Calculated properties

Ta2AlCo5 (space group C222), -1.2% uniaxial strain along [100] by LDA -> DOS near EF (about ±0.2 eV) 1.017 states/eV per atom, spin polarisation of the electronic states near the Fermi level -20.80 %, largest on-site spin moment 0.782 μ_B
rhodium (space group P63/mmc, #194) by r²SCAN+SOC -> DOS near EF (about ±0.2 eV) 1.411 states/eV per atom, energy relative to the face-centred cubic (fcc) structure 22.25 meV atom⁻¹
Ca3AuAl3Si2 (space group P-62m, #189), using the Ca3NiAl3Si2 cell parameters by r2SCAN -> DOS near EF (about ±0.2 eV) 0.179 states/eV per atom
CuTe2 (space group Pnnm) by r²SCAN+D3(BJ) -> DOS near EF (about ±0.2 eV) 0.526 states/eV per atom